Relaxed structures from a DFT study of interstitial F at the coincidence interface of Al-terminated θ-CuAl2(001) with Ta-terminated WC-type TaN(0001)

They can include metastable forms and reference structures, such as a clean host or a free molecule. Learned potentials proposed many of the starting structures, and made any amorphous part.

A slab (Al62Cu31FN45Ta60), relaxed in r2SCAN with the first 48 atoms held:
199
Lattice="6.0007 6.0007 0 -12.0015 6.0007 0 0 0 35.52" pbc="T T F"
N 1.68 2.054 13.746
N -9.531 5.256 13.701
N -1.928 5.659 13.749
N 5.671 6.046 13.747
N -4.745 6.469 13.737
N -7.523 7.259 13.728
N -5.535 9.249 13.729
N -1.137 2.862 13.8
N -3.934 3.651 13.75
N 3.668 4.057 13.757
N -6.737 4.447 13.77
N 0.883 4.844 13.791
N 2.879 6.842 13.792
N 0.071 7.654 13.776
N -2.721 8.462 13.771
Ta -2.366 4.076 15.233
Ta -5.137 4.861 15.187
Ta -7.973 5.676 15.172
Ta -0.339 6.023 15.22
Ta -10.721 6.429 15.155
Ta -3.154 6.846 15.186
Ta 1.687 8.048 15.224
Ta -8.712 8.436 15.191
Ta -3.969 9.682 15.174
Ta -6.727 10.421 15.196
Ta -1.525 1.22 15.271
Ta 0.488 3.234 15.269
Ta 2.478 5.23 15.32
Ta -5.948 7.657 15.251
Ta -1.124 8.832 15.311
Cu -6.841 4.748 17.242
Cu -3.059 8.53 17.239
Cu -9.945 7.494 17.337
Cu -5.804 11.642 17.342
Cu -2.603 2.602 17.419
Cu -0.912 4.29 17.423
Al -4.739 3.614 17.632
Al -9.335 5.018 17.601
Al -1.927 6.425 17.613
Al -4.758 6.456 17.589
Al 0.818 6.852 17.598
Al -8.035 9.699 17.561
Al -7.471 7.071 17.698
Al -5.394 9.16 17.7
Al -0.283 1.967 17.804
Al 1.44 4.119 17.8
Al 3.557 6.237 17.795
Al -1.16 8.836 18.72
Ta -1.534 1.257 6.514
Ta 0.467 3.257 6.513
Ta -2.331 4.054 6.514
Ta -5.13 4.853 6.507
Ta 2.467 5.257 6.514
Ta -7.932 5.655 6.5
Ta -0.331 6.055 6.515
Ta -10.735 6.457 6.503
Ta -3.13 6.854 6.507
Ta -5.932 7.655 6.5
Ta 1.67 8.055 6.515
Ta -8.734 8.458 6.504
Ta -1.129 8.854 6.508
Ta -3.931 9.655 6.5
Ta -6.734 10.458 6.504
N 1.665 2.059 7.98
N -1.133 2.856 7.989
N -3.932 3.654 7.987
N 3.666 4.059 7.981
N -6.732 4.454 7.979
N 0.868 4.856 7.99
N -9.534 5.257 7.973
N -1.931 5.655 7.987
N 5.665 6.059 7.98
N -4.732 6.455 7.978
N 2.868 6.856 7.99
N -7.534 7.257 7.973
N 0.069 7.655 7.988
N -2.731 8.455 7.979
N -5.534 9.258 7.973
Ta -1.528 1.251 9.416
Ta 0.472 3.252 9.415
Ta -2.326 4.05 9.414
Ta -5.126 4.849 9.405
Ta 2.473 5.251 9.417
Ta -7.927 5.65 9.396
Ta -0.326 6.05 9.416
Ta -10.729 6.452 9.399
Ta -3.125 6.85 9.405
Ta -5.927 7.651 9.397
Ta 1.674 8.05 9.416
Ta -8.729 8.452 9.401
Ta -1.125 8.849 9.409
Ta -3.926 9.65 9.396
Ta -6.729 10.452 9.401
N -9.531 5.253 10.846
N 1.668 2.058 10.859
N -1.13 2.853 10.879
N -3.93 3.651 10.87
N 3.667 4.057 10.863
N -6.73 4.449 10.861
N 0.871 4.853 10.88
N -1.928 5.653 10.87
N 5.666 6.056 10.86
N -4.731 6.454 10.858
N 2.871 6.853 10.88
N -7.53 7.255 10.851
N 0.07 7.653 10.875
N -2.726 8.454 10.862
N -5.531 9.254 10.851
Ta -1.529 1.252 12.337
Ta 0.471 3.251 12.336
Ta -2.327 4.05 12.325
Ta -5.129 4.849 12.31
Ta 2.473 5.251 12.34
Ta -7.926 5.649 12.295
Ta -0.324 6.051 12.329
Ta -10.73 6.453 12.293
Ta -3.126 6.852 12.31
Ta -5.928 7.652 12.303
Ta 1.673 8.048 12.329
Ta -8.728 8.454 12.305
Ta -1.126 8.85 12.333
Ta -3.925 9.65 12.295
Ta -6.73 10.452 12.305
Cu -3.777 1.98 19.346
Cu -9.136 8.393 19.321
Cu -6.728 10.84 19.305
Cu -0.317 5.453 19.363
Cu -6.346 5.25 19.454
Cu -3.556 7.998 19.459
Al -2.287 3.956 19.854
Al -10.622 6.297 19.882
Al -1.506 1.151 20.368
Al 0.531 3.176 20.392
Al -5.471 9.147 20.64
Al -2.696 10.321 20.636
Al -5.537 3.123 20.726
Al 3.396 4.294 20.69
Al -4.268 5.954 20.669
Al 1.542 6.128 20.737
Al -7.387 7.192 20.676
Al -1.476 7.203 20.768
Cu -9.506 8.086 21.638
Cu -6.42 11.226 21.635
Cu -3.455 2.21 21.716
Cu -0.545 5.128 21.734
Cu -6.524 5.148 21.833
Cu -3.522 8.146 21.855
Al 0.436 1.265 22.76
Al -1.449 3.167 22.94
Al -4.414 4.241 22.85
Al 1.543 4.19 22.867
Al 3.474 6.166 22.877
Al -7.428 9.148 22.864
Al -8.576 6.048 22.977
Al -2.546 6.099 23.007
Al -5.562 7.194 23.026
Al 0.448 7.182 23.024
Al -1.521 9.072 23.011
Al -4.501 10.142 23.079
Cu -9.454 8.166 24.041
Cu -3.518 2.268 24.102
Cu -6.537 11.241 24.05
Cu -6.424 5.011 24.224
Cu -0.448 5.171 24.229
Cu -3.58 8.127 24.343
Cu -5.952 8.982 24.952
Al 0.596 3.102 25.132
Al -10.515 6.21 25.078
Al -1.432 1.236 25.182
Al 3.596 4.109 25.341
Al 1.662 6.024 25.329
Al -7.537 7.045 25.296
Al -2.601 10.225 25.341
Al -4.193 4.522 25.498
Al -0.079 8.578 25.461
Cu -1.876 3.703 25.614
Al -2.075 6.573 25.572
Al -4.91 7.068 26.273
Cu -3.642 2.146 26.447
Cu -6.333 11.229 26.549
Cu -6.416 5.043 26.615
Cu -9.427 7.991 26.616
Cu -4.525 9.433 26.99
Al -0.329 4.866 27.145
Al 0.202 1.917 27.498
Al 3.861 6.399 27.628
Al -7.072 9.114 27.612
Al -10.183 5.752 27.697
Al 2.249 4.138 27.782
Al -2.946 5.41 27.878
Al -7.739 6.627 28.047
Al -1.131 7.437 27.953
Al -2.186 9.946 28.021
Al -5.072 3.387 28.101
Al 1.345 6.661 28.107
Al -2.123 3 28.242
Al -3.725 7.839 28.692
F 3.645 3.72 28.936
Al -5.451 5.837 28.977
